Calculations on TiCo₄Au [No. 216] with r2SCAN (remark: doubtful) yield an a of 6.727 Å, a density of 10.48 g/cc, a mean NN distance of 2.505 Å and a mean Ti–neighbor distance (16 nearest neighbors) of 2.819 Å.
With r2SCAN, we obtain for Y₂Pt₄InGa [No. 164] an a of 4.446 Å and a lattice parameter c of 9.094 Å.
Calculations on Bi substituting for Ta (site 1 of 2) in 4Hc-TaSe2 [P63mc] (1 in 12) with rVV10 yield an a of 3.551 Å, a lattice parameter c of 25.78 Å, an average nearest-neighbor distance at the 6-coordinate dopant site of 2.916 Å and a change in average atomic volume of 3.034 %.
With PBEsol, we obtain for FePd₂Au [No. 123] an a of 2.766 Å and a lattice parameter c of 7.583 Å.
With r2SCAN, we obtain for Sc₃GaAl₄N₈ [No. 8] an a of 21.13 Å, a unit cell dimension b of 3.266 Å and a lattice parameter c of 5.726 Å.
Calculations on Pd5Au2Cu [Pbam] with r2SCAN yield an a of 5.579 Å, a unit cell dimension b of 11.14 Å and a lattice parameter c of 3.902 Å.
Calculations on the Mg_Hf defect in Hf₂S [No. 194] (1 in 16) with r2SCAN yield an a of 3.376 Å, a lattice parameter c of 11.79 Å, an average nearest-neighbor distance at the 3-coordinate dopant site of 2.692 Å and a change in average atomic volume of 0.079 %.
Calculations on Sn₂Ge₅ [No. 2] with r2SCAN yield an a of 4.188 Å, a unit cell dimension b of 5.943 Å and a lattice parameter c of 15.13 Å.
Calculations on Hf₃Zr₂C₄N [No. 166] with r2SCAN yield an a of 3.288 Å and a lattice parameter c of 40.19 Å.
Calculations on the Te_Zn defect in stannite Cu₂ZnGeS₄ (1 in 5) with r2SCAN yield an a of 5.388 Å, a lattice parameter c of 10.51 Å, an average nearest-neighbor distance at the 4-coordinate dopant site of 2.777 Å and a change in average atomic volume of 3.007 %.
With r2SCAN, we obtain for LuFe₄B [No. 191] an a of 5.016 Å and a lattice parameter c of 7.004 Å. Measurements on LuFe4B (P6/mmm) find a = 5.035 Å (CeCo4B type, 298 K).
Calculations on the Si_Ti defect in Ti₂Ag [No. 139] (1 in 18) with r2SCAN yield an a of 2.891 Å, a lattice parameter c of 12.14 Å, an average nearest-neighbor distance at the 12-coordinate dopant site of 2.864 Å and a change in average atomic volume of -0.986 %.
Calculations on Ge substituting for Ga (site 2 of 4) in Ga2SeS [P-6m2] (1 in 24) with r2SCAN+D3(BJ) yield an a of 3.679 Å, a lattice parameter c of 31.60 Å, an average nearest-neighbor distance at the 4-coordinate dopant site of 2.461 Å and a change in average atomic volume of 0.418 %.
Calculations on ε-Fe₃Ge with r2SCAN yield an a of 5.169 Å and a lattice parameter c of 4.231 Å. Experiment gives Fe3Ge (P63/mmc) a = 5.19, c = 4.22 Å (hexagonal D0_19 (ε)).
Calculations on Ni₅Al₂Ge [No. 12] with r2SCAN yield an a of 5.248 Å, a unit cell dimension b of 5.249 Å and a lattice parameter c of 7.137 Å.
With r2SCAN, we obtain for MoRh₃Al₂ [No. 123] an a of 2.868 Å and a lattice parameter c of 9.938 Å.